- Pd15Ga4Bi in P4/mmm: DFT-r2SCAN electric field gradient (EFG) Vzz at bismuth nuclei 9.79 ×10²¹ V/m², EFG asymmetry parameter η at the Bi site 0.00, absolute value of the nuclear quadrupole coupling constant of bismuth 99.9 MHz, highest-frequency Bi NQR line 16.7 MHz